## cubic indium monophosphide (space group F-43m, No. 216), H$_\text{i}$–B$_\text{In}$, charge +1, C3v symmetry, atom: the defect's H, with 1 P as neighbours
r²SCAN results
highest single-atom vibrational wavenumber with all other atoms frozen: 2298 cm⁻¹
ν̃_E (intermediate-stiffness axis, all other atoms fixed): 551 cm⁻¹
Einstein wavenumber along the softest principal axis (all other atoms fixed): 547 cm⁻¹